- monoclinic ZrO2 [P21/c], Al on Zr's site next to interstitial F, charge -1, spin 1/2, about C1 symmetry, nucleus: Zr with 8 O at 2.05 to 2.36 Å, 2.23 Å from the atom with the most spin: PBEsol on HSE06 geometries (remark: this charge is never the stable one; the isotropic part lacks core polarization) Zr-91 spin-dipolar hyperfine constant A_dip (A∥ = A_iso + 2A_dip) 0.35 MHz